r2SCAN+U run on U2MnO6 (No. 136) finished: rise of pressure for each kelvin at fixed volume and 300 K by r2SCAN+U = 1.91 MPa/K